DFT results

## orthorhombic AuPtEr$_2$(112) in #26
r2SCAN results
surface energy σ: 1.3 J m-2